1. boron at the coincidence-lattice interface between the (001) faces of W and TiN, lowest-energy site, one solute atom per 0.80 nm², 8:9 surface unit cell match, twist angle 45°, TiN strain -0.2% and -0.2%: DFT-r2SCAN (remark: an idealized interface, with no sites tried inside the TiN) shortest B-N distance from the solute 1.47 Å, Bader charge of the boron solute -0.05 e, Voronoi cell volume of the B solute 9.8 Å³